r2SCAN predicts that a (11-20)-oriented Ac1 Se2 Tl1 surface [R-3m, #166] (9.0 Å film) has a CBM depth below vacuum of 2.2 eV.
AM05 predicts that neutral antisite molybdenum on the selenium sublattice (Mo_Se) (next to 2 Mo and 1 W) in a sheet of Mo2 Se6 W1 (27-atom cell) (remark: doubtful) has a CBM depth below vacuum of 3.9 eV.